Computed values

Calculations on an In atom (neighbours O at 2.06, 2.10, 2.15, 2.17 and 2.18 Å; nearest metal In at 2.93 Å; 2.42 Å from the defect) at an O vacancy (charge +2; the missing O was bonded to 4 In; nearest metals In at 2.4 Å, In at 2.4 Å, In at 2.4 Å, In at 2.5 Å and In at 3.1 Å) in amorphous form of In<sub>2</sub>O<sub>3</sub> with LAK on r²SCAN geometries (remark: such values missed their lab check, which had only other elements; a learned potential made the glass; the sign means little, as η is near 1) yield a quadrupole coupling C_Q of ¹¹⁵In of -254 MHz and a field-gradient asymmetry η of 0.94.

With r2SCAN, we obtain for an O atom (bonded to 1 Ga and 3 Zn; 2.88 Å from the defect) at an O vacancy holding one H (charge -1; as H on metal; the missing O was bonded to 1 Ga and 2 Zn; nearest metals Zn at 1.5 Å, Ga at 1.6 Å, Zn at 1.9 Å, Ga at 3.2 Å and Zn at 3.2 Å) in gallium zinc oxide (amorphous, 1 Ga per 2 Zn) (remark: such values missed their lab check; a learned potential made the glass; metals trap two of the electrons, and in HSE06 such forms are almost never as stable as charge +1; the sign means little, as η is near 1) a quadrupole coupling C_Q of ¹⁷O of -2.11 MHz and a field-gradient asymmetry η of 0.93.

Calculations on an In atom (bonded to 6 O; 3.63 Å from the defect) at an O vacancy (charge 0; the missing O was bonded to 2 In and 1 Ga; nearest metals In at 1.5 Å, In at 1.8 Å, Ga at 2.2 Å, In at 3.6 Å and Ga at 3.7 Å) in a-In–Ga–Zn–O with cation ratio In:Ga:Zn = 3:2:1 with r2SCAN (remark: not checked against measurements; a learned potential made the glass; the structure isn't a minimum in HSE06; with the core hole its sign may differ) yield an initial-state In 1s binding-energy shift (relative to its element's mean in the defect-free film) of -0.08 eV and an initial-state In 1s binding-energy shift (relative to the same atom without the defect) of 0.01 eV.

Calculations on substitutional Cr on the Pb site (Cr<sub>Pb</sub>) in orthorhombic lead zirconium oxide (4-fold oxygen-coordinated 4g site, mean bond distance 2.50 Å, atomic chemical potentials fixed at their elemental reference values) with rev-vdW-DF2 with HSE06 band edges (remark: not checked against measurements) yield a formation energy with Fermi level in mid gap of 0.05 eV and a most stable charge with Fermi level in mid gap of 1 e.

Calculations on C on Ge's site next to N on Ge's site in diamond-cubic Ge (space group Fd-3m) (net spin 0 μB at charge -1 and 1 μB at charge -2, in a metastable form at charge -1) with HSE06 + one-dimensional multiphonon theory (remark: it has rearranged away from the named sites; one charge is never the lowest (negative U); depends on the cell's size; other routes probably dominate; such values missed their lab check badly, and real capture can be far faster) yield a direct multiphonon capture cross-section at 300 K (electron capture at charge -1) of 7.8e-18 cm², a direct multiphonon capture cross-section at 150 K (electron capture at charge -1) of 8.8e-20 cm², a direct multiphonon capture cross-section at 450 K (electron capture at charge -1) of 4.4e-17 cm², a direct multiphonon capture coefficient at 300 K (electron capture at charge -1) of 2e-10 cm³/s and an activation energy of the capture cross-section near 300 K (electron capture at charge -1) of 0.13 eV.

With r²SCAN+rVV10, we obtain for a surface O atom (bonded to H and Si, and to Hf of the adsorbate; donating an H bond to O; 2.7 Å below the adsorbate-free surface's top heavy atom; one of 2 alike) beside intact adsorbed HfI4 on amorphous SiO<sub>2</sub> (OSiMe3: 2.1 nm⁻², OH: 2.1 nm⁻²) (adsorbed at an areal density of 0.69/nm²) (remark: one small patch, and a learned potential made the glass; the surface is metastable, as it has a lower form) a bond length O-H of 0.99 Å, a bond length O-Si of 1.64 Å, a bond length O-Hf (to the adsorbate) of 2.39 Å and a hydrogen-bond length from H to its acceptor (donated to O) of 1.70 Å.

Calculations on a complex of substitutional C on the B site and substitutional C on the B site (C<sub>B</sub>–C<sub>B</sub>) in zinc-blende boron nitride (charge -1, spin 1/2, about C1 symmetry, nucleus: B with 4 N at 1.49 to 1.59 Å, 2.81 Å from the atom with the most spin) with HSE06 (remark: this charge is never the stable one; in a test radical the isotropic part was over 25% off the all-electron value) yield a principal ¹¹B hyperfine value (smallest in size) of -6.12 MHz, a principal ¹¹B hyperfine value (middle in size) of -9.25 MHz, a principal ¹¹B hyperfine value (largest in size) of -11.7 MHz and a core-polarization part of the isotropic ¹¹B hyperfine coupling of 0.32 MHz.

Calculations on an interstitial C atom (C<sub>i</sub>) in ferroelectric lithium tantalate with DD-RSH-CAM (remark: a lower state may be missing; a charge may not be stable; this method missed its lab check) yield a transition level below conduction band (-1/-2) of 1.20 eV.

Calculations on a W atom (in F5W; bonded to 5 F, and to 2 O of the surface) of reacted WF6 (split into F5W (on Al and O) and F (on Al)) on bare amorphous Al2O3 (coverage 0.90 per nm²) with r²SCAN on r²SCAN+rVV10 geometries (remark: one small patch, and a learned potential made the glass; other products may be lower) yield a Bader charge of W (ground state) of 3.29 e.

Calculations on Al solute atom in the [001]-tilt Σ5 (210) symmetric grain boundary of bcc W (solute on the W site 0.3 Å away from the interface plane, boundary area of 0.90 nm² per solute atom) with r2SCAN (remark: this method missed its lab check) yield a segregation energy from a substitutional site in bulk W (negative if bound) of -0.91 eV.

With HISS, we obtain for Mg on Hf's site next to a vacancy of O in monoclinic HfO2 (space group P21/c) (on the O site with 3 Hf neighbours at a mean 2.08 Å, net spin 0 μB at charge 0 and 1 μB at charge -1, in a metastable form at charge 0) (remark: such values missed their lab check) a relaxation energy (charge 0, from the geometry of charge -1) of 1.30 eV, a Huang Rhys factor (charge 0, from the geometry of charge -1) of 40, an effective phonon energy (charge 0, along the 0/-1 configuration coordinate) of 28 meV, a relaxation energy (charge -1, from the geometry of charge 0) of 1.25 eV, a Huang Rhys factor (charge -1, from the geometry of charge 0) of 38 and an effective phonon energy (charge -1, along the 0/-1 configuration coordinate) of 28 meV.

Calculations on the reaction 1/2 H2(g) → H(surface) on H-covered GaAs(110) at a coverage of 5.9 H atoms/nm², starting from the clean surface (surface unit cell of 1.35 nm²) with rev-vdW-DF2//r²SCAN+rVV10 (remark: r2SCAN+rVV10 missed its lab check on metals) yield a mean reaction energy (from zero up to this coverage) of -0.05 eV and a mean reaction energy (from 4.4 per nm² up to this coverage) of -0.03 eV.

Calculations on zinc blende AlN with Ga on 8.33% of the cation sites and La on 8.33% of the cation sites (stress-free, one quasi-random Al40Ga4La4N48 cell) with r²SCAN+rVV10 yield a mean Bader charge of Al of 2.48 e, a mean Bader charge of La of 1.79 e, a mean Bader charge of Ga of 1.60 e and a mean Bader charge of N of -2.35 e.

With r2SCAN, we obtain for a normal Al–O bond near the Al<sub>2</sub>O<sub>3</sub>/In<sub>0.5</sub>Ga<sub>0.5</sub>As interface on the As-terminated (001) face (1.0 Å into the amorphous Al2O3 from interface 1, the upper As-terminated (001) face of In0.5Ga0.5As against Al2O3, total charge 0, reaction: Al-O + NH3 → Al-NH2 + H-O) (remark: one path at one site in one model; the bonds that change differ from those named; an end point may not be fully relaxed; the products have a lower arrangement; only H's modes are counted; not checked against measurements) a zero-point correction to the forward barrier (with hydrogen) of -0.146 eV, a zero-point correction to the forward barrier (with deuterium) of -0.103 eV, a zero-point correction to the reverse barrier (with hydrogen) of -0.106 eV, a zero-point correction to the reverse barrier (with deuterium) of -0.075 eV, a zero-point correction to the reaction energy (with hydrogen) of -0.040 eV and a zero-point correction to the reaction energy (with deuterium) of -0.028 eV.

With RPBE//rev-vdW-DF2, we obtain for Ir(C2H4)2(acac) adsorbed on Ir(211) precovered with 1.6 acac per nm² (1.82 nm² cell, acac: acetylacetonate) (remark: the same calculation in rev-vdW-DF2 missed its lab check on clean surfaces; it may split as it lands; the layer has a lower arrangement that the search missed; the search may have missed a lower arrangement of the layer) a change in adsorption energy from the clean surface (positive if weaker) of 0.72 eV.

With harmonic transition-state theory on RPBE//rev-vdW-DF2, we obtain for the reaction Rh(MeCp)(chd)* → Rh(cyclo[C(CH2)CHCHCHCH])(chd)* + H* on Rh(111) (chd: 1,3-cyclohexadiene) (remark: an adsorbate's ring lies on the surface, and has nearly left its metal) a log10 of the backward rate constant in s⁻¹ (300 °C, per site at unit coverages) of 0.9.

With r²SCAN+rVV10, we obtain for the band of the wag of NH2 bonded to Hf and Si (the lower in wavenumber of 2 such; one mode per cell) at the reacting site before the step N-HfCl(NH2)2* + NH3 → N-Hf(NH2)3* + HCl (earlier: HfCl4 binds at N-H and loses Cl as HCl, then NH3 replaces the grafted group's Cl with NH2, releasing HCl (twice)) on β-Si3N4(0001) with 6.0 NH2 and 6.0 NH per nm² (1.5 nm² cell) a share of the named motion in the band of 70 %.

Calculations on a single Co adatom on the Ta(110) surface whose outermost layer is one-quarter Zr with transition-state theory on RPBE with r²SCAN+rVV10's prefactor (remark: not checked against measurements; functionals disagree on its spin; the added element's arrangement is assumed) yield a rate per path of hopping in the easiest direction (25 °C) of 3.8e-05 s⁻¹, a rate per path of hopping in the easiest direction (100 °C) of 0.10 s⁻¹, a rate per path of hopping in the easiest direction (250 °C) of 820 s⁻¹ and a rate per path of hopping in the easiest direction (400 °C) of 120000 s⁻¹.

With RPBE on r²SCAN geometries, we obtain for Ni on Zr's site at the coherent twin boundary through the cations on (111) in ZrN (space group Fm-3m) (remark: not checked against measurements; the reference site may not be converged; a lower structure may be missing) a segregation energy (on the site nearest the fault plane, negative if bound) of 0.361 eV and a segregation energy (on the lowest site near the fault, negative if bound) of 0.134 eV.

Calculations on a Zn atom (bonded to 4 O; 3.74 Å from the defect) at interstitial H (charge -1; as a hydroxyl; nearest metals Zn at 2.3 Å, Zn at 2.7 Å, Zn at 2.7 Å, Ga at 2.8 Å and In at 2.8 Å) in a-In–Ga–Zn–O with cation ratio In:Ga:Zn = 1:1:4 with HSE06 on r²SCAN geometries (remark: such values missed their lab check; a learned potential made the glass; metals trap two of the electrons, and in HSE06 such forms are almost never as stable as charge +1; includes a lasting rearrangement of the glass) yield a quadrupole coupling C_Q of ⁶⁷Zn of -13.8 MHz.

Calculations on an O vacancy with added H near the interface of amorphous La2O3 on amorphous SiO2 (6.0 Å into the amorphous SiO2 from interface 1) with HSE06 (remark: one site in one model; the passivant doesn't stay bonded at the defect; includes a wider rearrangement of the stack; its depth differs with its charge; not checked against measurements) yield a binding energy (positive if bound) relative to a free H atom (Fermi level at the VBM of amorphous La2O3) of 7.04 eV.

Calculations on gaseous Mo(CO)5(PMe3) (name: pentacarbonyl(trimethylphosphine)molybdenum) with binary-encounter-Bethe (BEB) theory on G0W0 levels//ωB97X-D3(BJ) (remark: not checked against measurements) yield a total electron-impact ionization cross section at 50 eV of 32.3 Å², a total electron-impact ionization cross section at 70 eV of 34.6 Å², a total electron-impact ionization cross section at 100 eV of 34.2 Å², a total electron-impact ionization cross section at 200 eV of 27.8 Å², a total electron-impact ionization cross section at 500 eV of 16.7 Å² and a total electron-impact ionization cross section at 1000 eV of 10.2 Å².

With HSE06, we obtain for an O atom (bonded to 1 H at 1.02 Å and 3 In at 2.17 to 2.26 Å; bonded to the added H; 3.4 Å into the amorphous In2O3 from the interface) at an O vacancy with added 2 H (charge +4; 5.2 Å into the amorphous In2O3 from the interface) in a stack of amorphous HfO2 on amorphous In2O3 (remark: one small model of the interface; includes a wider rearrangement of the stack; an unsure alignment; the passivant doesn't stay bonded at the defect) an intrinsic-atomic-orbital (IAO) charge of O (ground state) of -0.75 e.

With r2SCAN, we obtain for substitutional Ca on the Ru site (Ca<sub>Ru</sub>) in cubic RuAl (ruthenium aluminide) (space group Pm-3m) (remark: not checked against measurements) a solution energy (against bulk Ca and bulk Ru) of 2.41 eV.